Task: estimate the r2SCAN meta-GGA result for La$_2$Ir$_3$InGa$_4$ (P-4m2).
Answer: elastic constant (C11) 140 GPa, elastic constant (C12) 111 GPa, elastic constant (C13) 109 GPa, elastic constant (C33) 173 GPa, elastic constant (C44) 42.1 GPa and elastic constant (C66) 12.8 GPa